Computed values

Zr2GaC [R3m, no. 160]; r2SCAN; principal component of the electric field gradient at the gallium site -17.2 ×10²¹ V/m²; EFG asymmetry (Ga) 0.00; magnitude of C_Q(Ga) 71.0 MHz; highest pure quadrupole resonance frequency of gallium 35.5 MHz; principal component of the electric field gradient at the carbon site 0.32 ×10²¹ V/m²; EFG asymmetry (C) 0.00
MoGaGe [Fdd2, no. 43]; r2SCAN; principal component of the electric field gradient at the molybdenum site -5.00 ×10²¹ V/m²; EFG asymmetry (Mo) 0.69; magnitude of C_Q(Mo) 2.66 MHz; highest pure quadrupole resonance frequency of molybdenum 0.740 MHz; principal component of the electric field gradient at the gallium site -7.31 ×10²¹ V/m²; EFG asymmetry (Ga) 0.22